## Nb2Mn3Ir (C2)
r²SCAN results
maximum integrated spin magnetization within an atomic sphere: 3.07 μ_B

## TiAuIn (F-43m)
r²SCAN results
hole polaron effective mass: 1.7 m_0

## Au2MnGe (Pmma)
r2SCAN+SOC results
orbital magnetic moment of manganese with spins along the b axis: -0.009 μ_B
orbital magnetic moment of germanium with spins along the b axis: 0.003 μ_B
m_L(Mn) with spins along the c direction: -0.010 μ_B
m_L(Ge) with spins along the c direction: 0.003 μ_B

## PbCl2-type thorium disulphide (Pnma)
r2SCAN+SOC results
intrinsic Seebeck coefficient along the a axis at 600 K: -199 uV/K
intrinsic Seebeck coefficient along the b axis at 600 K: 219 uV/K

## YIrSn (Pnma)
r²SCAN results
principal component of the electric field gradient at the iridium site: 25.5 ×10²¹ V/m²
η of the EFG at Ir: 0.45
modulus of the iridium nuclear quadrupole coupling e²Qq/h: 503 MHz
highest ν_NQR(Ir): 260 MHz

## VCo6Ga (P4/mmm)
r²SCAN results
Curie point T_c: 794 K
mean-field ordering temperature: 1100 K
T_CW: -378 K
magnon bandwidth: 669 meV
spin wave stiffness parameter D_sw: 638 meV Å²
exchange stiffness constant: 19 pJ/m

## La4AgAl (P2_1/m)
r²SCAN results
remark: metallic, and in good metals electrons carry most of the heat
Pugh's ductility index (B/G): 3.46
v_l: 2.95 km/s
S-wave velocity V_S: 1.35 km/s
mean sound speed: 1.52 km/s
T_D: 144 K
κ_min: 0.32 W/m·K

## Y3Ni7Rh2 (R-3m)
r2SCAN+SOC results
MAE/V: 1.00 MJ/m³
magnetic anisotropy energy (MAE): 0.14 meV per magnetic atom

## Zr2PtCu (Amm2)
r²SCAN results
ΔE_f: -0.67 eV per atom

## IrSbS (Pbca), As on S's site
HSE06 results
(+1/0) donor level above the valence band: 0.45 eV
(+1/0) donor level below the conduction band: 1.63 eV
(0/-1) acceptor level above the valence band: 0.48 eV
(0/-1) acceptor level below the conduction band: 1.61 eV

## monoclinic zirconium(IV) oxide, complex of Ca substituting for Zr and N substituting for O (Ca(Zr)–N(O))
r²SCAN results
remark: Ca_Zr–N_O(+5) may not be converged; the host may rearrange around Ca_Zr(0)
binding energy of the complex ((Ca(Zr)–N(O))^{+5} formed from Ca(Zr)^{0} + N(O)^{+5}, isolated defects minus complex): 1.01 eV

## InxAl1−xAs (x = 0.4375)/In0.5Ga0.5As0.3125P0.6875 interface, pseudomorphic on GaAs(110)
HSE06+SOC results
CBO (In0.5Ga0.5As0.3125P0.6875 − In0.4375Al0.5625As): -0.011 eV